First-principles data

Calculations on an O atom (neighbours Ga at 1.87 Å (which has 4 O), In at 2.07 Å (5 O), In at 2.24 Å (6 O); 1.81 Å from the defect) at an O vacancy (charge +2; the missing O was bonded to 2 In and 1 Ga; nearest metals Ga at 2.1 Å, In at 2.3 Å, In at 3.2 Å, In at 3.2 Å and Zn at 4.0 Å) in reduced-density amorphous InGaZnO₄ (ρ = 4.75 g cm⁻³) with r2SCAN ΔSCF (remark: not checked against measurements; a learned potential made the glass; includes a lasting rearrangement of the glass; without the cell's charged background, about 0.2 eV higher per unit of positive charge) yield an O 1s XPS binding energy shift vs. the mean over O atoms in the defect-free film of 0.37 eV.
With PBEsol ΔSCF on r2SCAN+rVV10 geometries, we obtain for an O atom (in OH; bonded to H, and to 3 Ti of the surface) of reacted acetic acid (split into C2H3O (on Ti) and OH (on Ti)) on clean Ti(0001) surface (coverage 0.84 per nm²) (remark: not checked against measurements; other products may be lower) an O 1s CLS with the bare substrate's work function added, vs. gaseous AcOH (O site bonded to H and C) of -2.81 eV.
Calculations on an O atom (neighbours Ga at 1.86 Å (which has 4 O), Ga at 1.87 Å (4 O), Ga at 1.92 Å (4 O); 2.36 Å from the defect) at an O vacancy (charge 0; the missing O was bonded to 3 Ga; nearest metals Ga at 1.6 Å, Ga at 1.8 Å, Ga at 2.1 Å, Ga at 3.1 Å and Ga at 3.3 Å) in amorphous Ga₂O₃ with LAK ΔSCF on r2SCAN geometries (remark: not checked against measurements; a learned potential made the glass) yield an O 1s XPS binding energy shift vs. the mean over O atoms in the defect-free film of 0.03 eV.
Calculations on an O atom (bonded to O and 3 Zr of the surface) of adsorbed atomic O on hydroxylated monoclinic ZrO2(-111), with 4.5 bridging OH per nm² (coverage 0.75 per nm²) with PBEsol ΔSCF on r2SCAN+rVV10 geometries (remark: not checked against measurements; a bond of the surface opens; less sure, as electrons probably drifted into a level that the hole pulls down) yield an O 1s CLS relative to O coordinated to 2 H in an isolated H₂O molecule of -2.75 eV.
Calculations on an O atom (bonded to 2 W at 1.99 to 2.11 Å and 1 Hf at 2.04 Å; 2.9 Å from the defect's centre; 1.3 Å outside the electrode's outer plane that the polarization points away from) at N on O's site (1.3 Å outside the electrode's outer plane that the polarization points away from) in a stack of o-phase Hf₀.₅Zr₀.₅O₂ with W(001) top and bottom electrodes and 6.0 added O per nm² with r2SCAN ΔSCF (remark: atoms' shifts narrowly missed their lab check; one small model of the interface; the stack has a lower, rebuilt form; the shift's zero is unsure by a few tenths of an eV) yield a ΔBE O 1s vs. the mean reference line at 3 to 5.5 Å from the metal in pristine o-Hf₀.₅Zr₀.₅O₂ of -0.62 eV.
With HSE06 ΔSCF on r2SCAN geometries, we obtain for a random atom in amorphous Ga-Zn oxide (Ga:Zn = 1:1) (defect-free) (remark: not checked against measurements; a learned potential made the glass) an O 1s BE shift vs. the defect-free film's O mean (average of the 5 sites with 3 Ga as bonded neighbors) of 0.24 eV, a ΔBE(O 1s) vs. the defect-free film's O mean, avg. of the 12 sites bonded to 1 Ga + 2 Zn of -0.31 eV, a ΔBE(O 1s) vs. the defect-free film's O mean, avg. of the 12 sites bonded to 1 Ga + 3 Zn of 0.03 eV, a mean shift in Zn 2p core-electron binding energy (ΔCEBE) across 16 sites, measured from the zinc average in the defect-free film of 0.13 eV, a Zn 2p chemical shift with respect to the average Zn 2p binding energy in the defect-free film, lowest of 16 sites of -0.53 eV and a highest Zn 2p core-level shift among 16 sites, relative to the mean Zn 2p binding energy of the defect-free film of 1.11 eV.
Calculations on a surface O atom (bonded to 3 La, and to Si of the adsorbate; 0.5 Å above the adsorbate-free surface's top heavy atom) beside reacted SiH2Cl2 (split into ClH2Si (on La and O) and Cl (on La)) on bare h-La₂O₃(0001) (coverage 0.83 per nm²) with HSE06 ΔSCF on r2SCAN+rVV10 geometries (remark: its lab check passed, but had no case like this; the substrate's O line converged slowly; other products may be lower; a little less sure, as it converged slowly) yield a ΔE_B(O 1s) relative to the substrate line of 2.43 eV.
Calculations on an O atom (of a hydroxyl; neighbours Ga at 1.91 Å (which has 4 O), Zn at 2.19 Å (4 O), In at 2.37 Å (6 O); H at 0.989 Å; 0.99 Å from the defect) at interstitial H (charge +1; as a hydroxyl; nearest metals Ga at 2.3 Å, Zn at 2.3 Å, Ga at 2.4 Å, Ga at 2.5 Å and In at 2.8 Å) in amorphous phase of In-Ga-Zn-O with 1:4:1 cation stoichiometry with HSE06 ΔSCF on r2SCAN geometries (remark: a learned potential made the glass; without the cell's charged background, about 0.2 eV higher per unit of positive charge) yield an O 1s XPS binding energy shift vs. the mean over O atoms in the defect-free film of 1.45 eV.
Calculations on an O atom (bonded to 3 Ga at 1.88 to 1.91 Å; 2.7 Å from the defect's centre; 1.0 Å into the β-Ga2O3 from the interface) at interstitial H (charge -1; 1.1 Å into the amorphous Al2O3 from the interface) in a stack of non-crystalline Al₂O₃ on the (2̄01) plane of beta-phase Ga₂O₃ with r2SCAN ΔSCF on HSE06 geometries (remark: atoms' shifts narrowly missed their lab check; one small model of the interface; the glass has partly ordered) yield a core-level O 1s binding-energy shift relative to the mean line inside the β-Ga₂O₃ without the defect of -0.89 eV.
Calculations on an O atom (in C6H18N3O3Zr; bonded to 2 O; accepting an H bond from O) of the adsorbed product of the step O-Zr(NMe2)3* + O3 → O-Zr(NMe2)2(NMeCH2-OOOH)* (earlier: Zr(NMe2)4 binds at O-H and loses NMe2 as HNMe2) on α-cristobalite SiO2(101) with 4.9 single silanols per nm² (coverage 0.61 per nm²) with r2SCAN ΔSCF on r2SCAN+rVV10 geometries (remark: not checked against measurements; the product may have lower forms; less sure, as electrons probably drifted into a level that the hole pulls down) yield an O 1s CLS vs. O bonded to 2 O in gas-phase O₃ of -6.80 eV and a final-state (screening) contribution to the O 1s core-level binding-energy shift relative to O bonded to 2 O in gaseous O₃ of -2.52 eV.
With LAK ΔSCF on r2SCAN geometries, we obtain for an O atom (bonded to 1 Si at 1.60 Å and 1 Ti at 1.85 Å with an angle of 140°; bonded to the added Ti; 3.4 Å into the amorphous SiO2 from the electrode's outer plane) at Ti on Si's site (2.6 Å into the amorphous SiO2 from the electrode's outer plane) in a stack of Ru(0001)/a-SiO₂/Ru(0001) (+1.1 O/nm²) (remark: atoms' shifts narrowly missed their lab check; one small model of the interface; the shift's zero is unsure by a few tenths of an eV) a ΔE_B(O 1s) relative to the mean E_B 3 to 5.5 Å from the metal in amorphous SiO₂ without the defect of -1.48 eV.
With r2SCAN ΔSCF on HSE06 geometries, we obtain for an O atom (bonded to 2 Al at 1.71 to 2.11 Å and 1 Ga at 1.88 Å; 1.4 Å from the defect's centre; 0.8 Å into the amorphous Al2O3 from the interface) at an O vacancy (charge 0; at the interface) in a stack of Al₂O₃ film on a cation-terminated (001) In₀.₅Ga₀.₅As substrate (remark: atoms' shifts narrowly missed their lab check; one small model of the interface; the alloy is an ordered stand-in; includes a wider rearrangement of the stack; its carriers may lie in a trap of the stack's own; atoms move off their sites) an E_B − ⟨E_B⟩ for O 1s (average taken inside the amorphous Al₂O₃ without the defect) of -1.04 eV.
Calculations on an O atom (bonded to 1 Zn at 1.90 Å, 1 Mg at 1.96 Å and 1 In at 2.07 Å; bonded to the added Mg; 2.1 Å into the amorphous InGaZnO4 from the interface) at Mg on Ga's site with added H (charge 0; 3.3 Å into the amorphous InGaZnO4 from the interface) in a stack of a-SiO₂ on a-InGaZnO₄ (model 2) with HSE06 ΔSCF (remark: atoms' shifts narrowly missed their lab check; one small model of the interface) yield an O 1s core-level shift relative to the same atom in the defect-free structure of -0.63 eV.
Calculations on the O atom (of those within 4 Å) whose 1s level changes most at an O vacancy holding two H (charge 0) in amorphous Ga-Zn-O with Ga:Zn = 1:5 with HSE06 ΔSCF on r2SCAN geometries (remark: not checked against measurements; a learned potential made the glass; most sites include a lasting rearrangement of the glass) yield a mean shift in O 1s core-electron binding energy (ΔCEBE) across 8 sites, measured from the oxygen average in the defect-free film of -0.37 eV, an O 1s chemical shift with respect to the average O 1s binding energy in the defect-free film, lowest of 8 sites of -0.99 eV, a highest O 1s core-level shift among 8 sites, relative to the mean O 1s binding energy of the defect-free film of 0.65 eV, an O 1s binding energy shift scatter (1σ, 8 sites) of 0.58 eV, a ΔBE(O 1s) vs. the defect-free film's O mean, avg. of the 3 sites bonded to 1 Ga + 2 Zn of -0.38 eV and an O 1s BE shift vs. the defect-free film's O mean (average of the 3 sites with 3 Zn as bonded neighbors) of -0.81 eV.
With PBEsol ΔSCF on r2SCAN geometries, we obtain for a pair made of Ti incorporated on the Hf sublattice and Al incorporated on the Si sublattice in hafnium silicate (HfSiO₄) (space group No. 141) (charge -1, atom: O with 1 Al at 1.75 Å, 1 Ti at 1.89 Å and 1 Hf at 2.27 Å, 1.7 Å from the defect) (remark: such values missed their lab check) an O 1s core-level shift relative to the perfect crystal of -1.08 eV.
With PBEsol ΔSCF on HSE06 geometries, we obtain for an O atom (bonded to 3 Hf at 2.01 to 2.25 Å; 0.4 Å from the defect's centre; 5.1 Å into the amorphous HfO2 from the interface) at an O vacancy (charge +2; 5.3 Å into the amorphous HfO2 from the interface) in a stack of HfO₂-on-silicon system with (001) substrate orientation (remark: atoms' shifts narrowly missed their lab check; one small model of the interface; includes a wider rearrangement of the stack; atoms move off their sites; the defect has rebonded away from its first site; not converged with the cell's size) an O 1s core-level shift relative to the same atom in the defect-free structure of 0.61 eV and an initial-state part of the defect-induced O 1s BE shift (same atom, with vs. without the defect) of 0.63 eV.
Calculations on a pair made of Y incorporated on the Hf sublattice and La incorporated on the Hf sublattice in ordered Hf₀.₅Zr₀.₅O₂ (space group No. 7) (polar orthorhombic phase, Hf and Zr in alternate (001) planes, charge 0, atom: O with 1 O at 1.49 Å, 1 Zr at 2.15 Å, 1 Y at 2.25 Å and 1 La at 2.49 Å, 2.3 Å from the defect) with PBEsol ΔSCF on r2SCAN geometries (remark: such values missed their lab check; less sure, as charge may have moved towards the hole) yield an O 1s BE shift referenced to the same crystallographic site in the pristine host of 2.74 eV and an O 1s core-level shift with respect to the site-averaged pristine bulk value of 2.52 eV.
With PBEsol ΔSCF on HSE06 geometries, we obtain for an O atom (bonded to 1 Al at 1.79 Å, 1 Ga at 1.90 Å and 1 Zn at 1.97 Å; 4.3 Å from the defect's centre; 1.8 Å into the amorphous InGaZnO4 from the interface) at an O vacancy with added 2 Cl (charge 0; 0.4 Å into the amorphous InGaZnO4 from the interface) in a stack of amorphous Al₂O₃ on an amorphous InGaZnO₄ substrate (remark: atoms' shifts narrowly missed their lab check; one small model of the interface; includes a wider rearrangement of the stack) an E_B − ⟨E_B⟩ for O 1s (average taken inside the amorphous InGaZnO₄ without the defect) of 0.37 eV, an O 1s initial-state shift with respect to the average binding energy in the interior of the amorphous InGaZnO₄ without the defect of -0.17 eV and a total minus initial-state O 1s BE shift, both measured from the mean line inside the amorphous InGaZnO₄ with the defect absent of 0.54 eV.
With r2SCAN ΔSCF on HSE06 geometries, we obtain for an O atom (bonded to 1 Si at 1.61 Å and 1 Zr at 2.04 Å with an angle of 104°; 4.4 Å from the defect's centre; 0.3 Å into the amorphous SiO2 from the interface) at an O vacancy with 2 Al in place of Zr and Hf beside it (charge -2; 0.8 Å into the orthorhombic Hf0.5Zr0.5O2 from the interface) in a stack of orthorhombic-phase (100) Hf₀.₅Zr₀.₅O₂ on top of a-SiO₂ (remark: atoms' shifts narrowly missed their lab check; one small model of the interface; the alloy is an ordered stand-in; includes a wider rearrangement of the stack; atoms move off their sites) an O 1s core-level shift relative to the same atom in the defect-free structure of -1.35 eV.
Calculations on an O atom (bonded to 1 O at 1.46 Å, 1 Zn at 2.02 Å and 1 In at 2.17 Å; bonded to the added O; 0.6 Å into the amorphous InGaZn4O7 from the interface) at interstitial O (charge 0; 0.3 Å into the amorphous Al2O3 from the interface) in a stack of amorphous Al₂O₃ on an amorphous InGaZn₄O₇ substrate with HSE06 ΔSCF (remark: atoms' shifts narrowly missed their lab check; one small model of the interface) yield an O 1s core-level shift relative to the same atom in the defect-free structure of 2.17 eV.
Calculations on an O atom (bonded to 3 Ir of the surface) of the adsorbed product of the step OMe* → O* + CH3* (earlier: OMe is adsorbed alone) on clean Ir(111) surface (coverage 0.98 per nm²) with RPBE ΔSCF on r2SCAN+rVV10 geometries (remark: not checked against measurements; the product may have lower forms) yield a core-level O 1s binding-energy shift (relative to O bonded to H and C in gaseous MeOH, after adding the adsorbate-free surface's work function) of -3.47 eV.
Calculations on an O atom (bonded to 2 Si at 1.59 to 1.72 Å with an angle of 149°; 2.3 Å from the defect's centre; 1.4 Å into the amorphous SiO2 from the Si/SiO2 interface at the channel's lower face) at interstitial H (charge -1; 2.5 Å into the amorphous SiO2 from the SiO2/Hf0.5Zr0.5O2 interface nearest the channel's lower face) in a stack of Hf₀.₅Zr₀.₅O₂ on SiO₂/Si(001) with PBEsol ΔSCF on HSE06 geometries (remark: atoms' shifts narrowly missed their lab check; one small model of the interface; atoms move off their sites) yield an O 1s core-level shift relative to the same atom in the defect-free structure of -1.71 eV, an initial-state part of the defect-induced O 1s BE shift (same atom, with vs. without the defect) of -1.21 eV and a final-state (screening) contribution to the O 1s binding energy shift relative to the same atom in the defect-free structure of -0.50 eV.
Calculations on an O atom (bonded to 2 In at 2.06 to 2.10 Å and 1 Hf at 2.17 Å; 4.1 Å from the defect's centre; 1.4 Å into the amorphous In2O3 from the interface) at Al on In's site with added H (charge +1; 1.0 Å into the amorphous HfO2 from the interface) in a stack of amorphous HfO2 on amorphous In2O3 with PBEsol ΔSCF on HSE06 geometries (remark: atoms' shifts narrowly missed their lab check; one small model of the interface) yield an E_B − ⟨E_B⟩ for O 1s (average taken inside the amorphous In₂O₃ without the defect) of 0.01 eV, an O 1s initial-state shift with respect to the average binding energy in the interior of the amorphous In₂O₃ without the defect of -0.12 eV and a total minus initial-state O 1s BE shift, both measured from the mean line inside the amorphous In₂O₃ with the defect absent of 0.13 eV.
Calculations on the O atom (of those within 4 Å) whose 1s level changes most at an O vacancy (charge +2) in amorphous phase of In-Ga-Zn-O with 2:1:1 cation stoichiometry with LAK ΔSCF on r2SCAN geometries (remark: not checked against measurements; a learned potential made the glass; without the cell's charged background, about 0.2 eV higher per unit of positive charge; some sites aren't minima in HSE06; some sites include a lasting rearrangement of the glass) yield a ΔBE(O 1s) vs. the defect-free film's O mean, avg. of the 3 sites bonded to 3 In + 1 Ga of 0.46 eV and a site-averaged O 1s CLS in 1 In + 1 Ga + 1 Zn coordination (6 sites, site BE minus mean O BE in the defect-free film) of 0.33 eV.